Calculated properties

LDA gives a Sn_Bi center (site 2 of 2) in Bi4CuTe7 (P-3m1) (1 in 12) a substitution energy of 0.02 eV.
MACE-MPA-0 (machine-learned potential) predicts that a W_Hf center in Ga3Co4Hf (P4/mmm) (1 in 4) has a substitution energy of 1.49 eV.
LDA predicts that a Sn_Bi center (site 1 of 3) in ordered Hf0.25Zr0.75Bi (Pmmn) (1 in 16) (remark: doubtful: it includes the strain energy of another functional's geometry) has a substitution energy of -0.16 eV.
HSE06 gives a Cl_S center (site 3 of 3) in AlLa3MgS7 (P63) (1 in 14) (remark: doubtful: it includes the strain energy of another functional's geometry) a substitution energy of 1.12 eV.
r2SCAN+rVV10 predicts that a Pb_In center in InRuMg2 (P63/mmc) (1 in 8) has a substitution energy of 0.40 eV.
r2SCAN predicts that Co substituting for Si in orthorhombic BeSiN2 (Pna21) (1 in 8) has a substitution energy of 6.14 eV.
optB88-vdW predicts that an In_Sc center in Sc2BaS3 (P-3m1) (1 in 8) has a substitution energy of 3.48 eV.
HSE06 predicts that a P_O center (1-fold site) in alpha-vanadium pentoxide (1 in 20) (remark: doubtful: it includes the strain energy of another functional's geometry) has a substitution energy of 0.41 eV.
r2SCAN gives an Au_V center in tetragonal lanthanum vanadate (1 in 6) a substitution energy of 12.75 eV.
r2SCAN+SOC predicts that As substituting for Ge (9-fold site) in NiCo2Ge2 (Pmma) (1 in 12) has a substitution energy of 0.12 eV.
MACE-MPA-0 (machine-learned potential) predicts that Al substituting for Cd in Ca2CdAsSb (Cmc21) (1 in 6) has a substitution energy of 0.01 eV.
PET-MAD-S 1.6 (machine-learned potential) gives Hf substituting for Mo in Mo2GaC MAX phase (P63/mmc) (1 in 16) a substitution energy of -1.86 eV.
LDA predicts that Ga substituting for Sn in TaSn2S4Se2 (P-3m1) (1 in 8) (remark: doubtful: it includes the strain energy of another functional's geometry) has a substitution energy of -0.09 eV.
optB88-vdW gives a Hg_Ga center in Al5GaSb6 (R3) (1 in 4) (remark: doubtful: it includes the strain energy of another functional's geometry) a substitution energy of 1.06 eV.
WC gives a Mn_Al center in AlGa2N3 (Cc) (1 in 6) (remark: doubtful: it includes the strain energy of another functional's geometry) a substitution energy of 3.56 eV.
PBEsol predicts that an As_P center in HgK2Rb2P2 (R-3m) (1 in 8) has a substitution energy of -0.17 eV.
r2SCAN+SOC gives Hf substituting for W in WAl5 (C2/c) (1 in 6) (remark: doubtful: it includes the strain energy of another functional's geometry) a substitution energy of -0.34 eV.
HSE06 predicts that Cu substituting for Mg in Mg4Rh7As6 (Im-3m) (1 in 8) has a substitution energy of 1.50 eV.
MACE-MPA-0 (machine-learned potential) gives an Ag_Cu center (site 2 of 2) in copper(II) tantalate (Immm) (1 in 4) a substitution energy of 0.98 eV.
HSE06 gives a Co_Ni center in Ni2Si3 (P63/mmc) (1 in 12) a substitution energy of 0.45 eV.
r2SCAN predicts that W substituting for Zr (site 1 of 2) in Hf2Zr2NbN5 (C2) (1 in 6) has a substitution energy of 3.77 eV.
PET-OMat-S+D3(BJ) (machine-learned potential) gives an Ag_In center (site 1 of 2) in ε-indium monoselenide (1 in 16) a substitution energy of 1.91 eV.
r2SCAN predicts that a Sc_Nb center in Nb3Te (Pm-3n) (1 in 24) has a substitution energy of -0.19 eV.
WC gives In substituting for Cd (next to 4 S) in Pb3Cd3S4Se2 (Cm) (1 in 9) (remark: doubtful: it includes the strain energy of another functional's geometry) a substitution energy of 0.49 eV.